First-principles data

In6NP4As (R3, rhombohedral)
functional: DFT (PBEsol)
energy of formation: -0.12 eV/atom

Ga2Cu2ZrLu (P-6m2, hexagonal)
functional: r2SCAN+D3(BJ)+SOC
energy of formation: -0.53 eV/atom

LaAgSSe (R-3m)
functional: r2SCAN meta-GGA
energy of formation: -1.58 eV/atom

NiCuPt2Zr8 (I4/mmm, tetragonal)
functional: MACE-MPA-0 (machine-learned potential)
energy of formation: -0.46 eV/atom

MoNbSi4 (C2/m, monoclinic)
functional: MS0
remark: doubtful: it includes the strain energy of another functional's geometry
energy of formation: -0.28 eV/atom

BaP (C2/m, monoclinic)
functional: HSE06 hybrid DFT
remark: doubtful: it includes the strain energy of another functional's geometry
energy of formation: -1.09 eV/atom

CdZn3S2Se2 (Cm, monoclinic)
functional: vdW-DF2
energy of formation: -0.80 eV/atom

PbPtS2Se (C2/m, monoclinic)
functional: HSE06 hybrid DFT
remark: doubtful: it includes the strain energy of another functional's geometry
energy of formation: -0.20 eV/atom

AgHg2InTeSe3 (Cm)
functional: DFT (PBEsol)
energy of formation: -0.26 eV/atom

Hg2ZrHf (P4mm, tetragonal)
functional: MACE-MPA-0 (machine-learned potential)
energy of formation: -0.05 eV/atom

barium tungstate (I41/amd, tetragonal)
functional: DFT (PBEsol)
energy of formation: -2.67 eV/atom
lab value: BaWO4 (I41/a): formation enthalpy -407 kcal/mol (298 K)

AlPdHf4 (I422, tetragonal)
functional: HSE06 hybrid DFT
energy of formation: -0.38 eV/atom